DFT results

At the rev-vdW-DF2//r²SCAN+rVV10 level, the reaction Hf(NO3)4 → HfN4O12* (with its ring open) at a full inhibitor layer of (dimethylamino)trimethylsilane (bound by SiMe3(NMe2) → SiC5H14N* + ½ H2; 1.9 per nm²) on bare (0001) face of ruthenium (slab cell with a surface area of 1.57 nm²) (remark: not checked against measurements; other bonds change too; the inhibitors move aside, over an unknown barrier) shows an energy change of reaction from isolated reactants to adsorbed products of -4.57 eV.

At the optB88-vdW//r²SCAN+rVV10 level, the reaction MoO2Cl2 → MoO2Cl* + Cl* at a full inhibitor layer of acetylacetone (enol) (bound by Hacac → C5H7O2* + ½ H2; 3.3 per nm²) on bare (110) face of molybdenum (slab cell with a surface area of 1.54 nm²) (remark: not checked against measurements) shows an energy change of reaction from isolated reactants to adsorbed products of 0.44 eV.

At the rev-vdW-DF2//r²SCAN+rVV10 level, the reaction [C4H9S]* + MoO2Cl2 → Cl* + [C4H9S]MoO2Cl at a full inhibitor layer of butanethiol (bound by BuSH → C4H9S* + ½ H2; 6.1 per nm²) on bare (0001) face of cobalt (slab cell with a surface area of 1.47 nm²) (remark: not checked against measurements; the separated products may be too high) shows a net reaction energy with reactants and products at infinite separation of 1.39 eV.

According to r²SCAN on r²SCAN+rVV10 geometries, the reaction Si-CH3 + H2 → Si-H + CH4 of one molecule with one Si-CH3 bond in methylated silica glass (SiCOH) with three Si atoms per methyl group (simulation cell Si30C10O55H30) (scission of one 1.83 Å bond chosen for its low-lying transition state, with 3 O and 1 C around the attacked silicon and 3 H and 1 Si around the leaving carbon, whose other bonds lie 107°, 112° and 113° from it) (remark: the same calculation in r2SCAN+rVV10 missed its lab check on reaction energies; the glass is a bond-switching model) has a reaction energy ΔE (from the isolated molecule and bare glass, byproduct released as gas, negative if favorable) of -0.20 eV.

According to rev-vdW-DF2, CHCHCHC* → CCHCHC* + H* on the Si/Ti-terminated C54-TiSi2(131) surface (lattice parameters a < b < c) (remark: not checked against measurements) has a reaction energy at infinite separation of the adsorbed species of 0.52 eV.

According to rev-vdW-DF2//r²SCAN+rVV10, the reaction [C4H9S]* + Hf(NMe2)4 → NMe2* + [C4H9S]Hf(NMe2)3 (Hf(NMe2)4 = tetrakis(dimethylamido)hafnium) at a full inhibitor layer of butanethiol (bound by BuSH + OH* → C4H9S* + H2O; 3.0 per nm²), less one molecule per cell, on hydroxylated monoclinic ZrO2(-111), with 4.5 bridging OH per nm² (1.33 nm² cell) (remark: not checked against measurements) has a net reaction energy with reactants and products at infinite separation of 0.71 eV.

According to rev-vdW-DF2, the reaction hfac* + O* → CF3C(O)CC(CF3)O* + OH* on Ir(211) (hfac: hexafluoroacetylacetonate) (remark: not checked against measurements) has a reaction energy at infinite separation of the adsorbed species of 0.02 eV.

According to RPBE//rev-vdW-DF2, the reaction cyclo[C(CH2CH3)(SiH2)CHCHCHCH]* → cyclo[C(CH2CH3)(SiH)CHCHCHCH]* + H* on Ni/Si-terminated NiSi(010) (axes b < a < c) (remark: not checked against measurements) has a reaction energy at infinite separation of the adsorbed species of -0.27 eV.

According to rev-vdW-DF2, the surface reaction CH3C(a) → CH3(a) + C(a) over Al-terminated CuAl2(001) (θ phase) (remark: not checked against measurements) has a reaction energy at infinite separation of the adsorbed species of 0.62 eV.

At the r²SCAN+rVV10 level, the reaction [C5H5N]H* + Hf(NMe2)4 → [C5H5N]Hf(NMe2)3* + HNMe2 (Hf(NMe2)4 = tetrakis(dimethylamido)hafnium) at a full inhibitor layer of pyridine (bound by pyridine + H* → C5H6N*; 1.4 per nm²), less one molecule per cell, on amorphous TiO2 surface with an OH density of 4.1 nm⁻² (slab cell with a surface area of 1.46 nm²) (remark: not checked against measurements; a product has no bond to the surface, and might desorb; one patch of a glass that a learned potential made) shows an energy change of reaction from isolated reactants to adsorbed products of -1.67 eV and a net reaction energy with reactants and products at infinite separation of -0.65 eV.

At the r²SCAN+rVV10 level, the reaction AsH3(g) → AsH2* + H* (dissociative adsorption) at the two atoms of one dimer (bare Ge and bare Ge) on clean Si0.75Ge0.25(001)-2×1, strained to the lattice of Si (−1.0%) (2.36 nm² cell) (remark: not checked against measurements; one random arrangement of the alloy) shows an overall reaction energy, from the separated reactants to the product of -1.80 eV.

According to RPBE//rev-vdW-DF2, the reaction star-C4* → CCC* + C* on Rh(111) (star-C4: three bare carbon atoms around a fourth) (remark: not checked against measurements) has a reaction energy at infinite separation of the adsorbed species of -0.58 eV.

At the optB88-vdW//rev-vdW-DF2 level, the surface reaction Mo(NH2)(CO)3(ads) → Mo(CO)3(ads) + NH2(ads) on Mo/N-terminated β-Mo2N(001) (remark: this method puts whole depositions too far uphill) shows a reaction energy at infinite separation of the adsorbed species of 0.25 eV.

At the rev-vdW-DF2 level, Al(CH3CH(CH2)CH3)3Cl* → Al(CH3CH(CH2)CH3)2Cl* + CH3CH(CH2)CH3* on the Al/Rh-terminated RhAl(110) surface (remark: this method puts whole depositions too far uphill; an adsorbate has partly split) shows a reaction energy at infinite separation of the adsorbed species of -1.00 eV.

According to optB88-vdW//rev-vdW-DF2, the reaction TiBr4* → TiBr3* + Br* on Al-terminated Al3Ti(110) (remark: this method puts whole depositions too far uphill; the program warned about an electronic state) has a reaction energy at infinite separation of the adsorbed species of 0.18 eV.

According to RPBE//rev-vdW-DF2, the reaction Al(Me-amd)Cl* → AlCl* + Me-amd* on Al-terminated RuAl(100) (Me-amd: N,N'-dimethylacetamidinate) (remark: this method puts whole depositions too far uphill) has a reaction energy at infinite separation of the adsorbed species of -0.13 eV.

According to optB88-vdW//rev-vdW-DF2, *AlH3 → *AlH2 + *H over W(110) (remark: this method puts whole depositions too far uphill) has a reaction energy at infinite separation of the adsorbed species of -0.14 eV.

According to optB88-vdW//rev-vdW-DF2, the reaction Cu(hfac)* + O* → Cu* + CF3C(O)2CHC(CF3)O* on Cu(111) (hfac: hexafluoroacetylacetonate) (remark: this method puts whole depositions too far uphill) has a reaction energy at infinite separation of the adsorbed species of 0.50 eV.

According to r²SCAN+rVV10, the reaction SiMe3(NMe2) → SiMe3* + NMe2* (SiMe3(NMe2) = (dimethylamino)trimethylsilane) on bare tetragonal W2N(001), of the β-Mo2N type (1.46 nm² cell) (remark: not checked against measurements; the slab has a lower form) has an energy change of reaction from isolated reactants to adsorbed products of -1.99 eV.

According to rev-vdW-DF2, the reaction cyclo[C(CH2CH3)CH2CH2CHCH]* → EtCpH* + H* on Si-terminated CoSi2(111) (EtCpH: 1-ethylcyclopentadiene) (remark: not checked against measurements) has a reaction energy at infinite separation of the adsorbed species of 0.14 eV.

According to r²SCAN+rVV10//rev-vdW-DF2, the bond-breaking step that turns adsorbed SiClI into adsorbed SiI plus chlorine adatom on Co/Si-terminated CoSi(100) (remark: not checked against measurements; the slab's lower magnetic state isn't used) has a reaction energy at infinite separation of the adsorbed species of -0.06 eV.

According to RPBE//rev-vdW-DF2, the elementary step SiClN(C(CH3)(NCH3))(CH3)* → SiCl* + Me-amd* on CsCl-structured RuSi(110) with mixed Ru/Si termination (Me-amd: N,N'-dimethylacetamidinate) (remark: not checked against measurements) has a reaction energy at infinite separation of the adsorbed species of 0.36 eV.

At the ωB97M-V//r²SCAN+rVV10 level, the etch step *Hf + *OH + HF(g) → *Hf-F + H2O(g) (HF turning OH into H2O) on aminated monoclinic HfO2(001) with 3.8 nm⁻² of bridging NH2 and 3.8 nm⁻² of bridging OH (A = 1.06 nm² per surface cell) (remark: not checked against measurements; other bonds change too; the surface is metastable, as it has a lower form) shows a reaction energy ΔE = E(separated products) − E(separated reactants) of -0.29 eV, an energy of the adsorbed product state with respect to the separated reactants of -0.66 eV and an energy to desorb the gaseous product of 0.37 eV.

At the rev-vdW-DF2 level, SiH3SiHSiH3* → SiH3SiH* + SiH3* on Si-terminated IrSi(011) (lattice parameters b < a < c) (remark: not checked against measurements; an adsorbate has partly split) shows a reaction energy at infinite separation of the adsorbed species of -0.75 eV.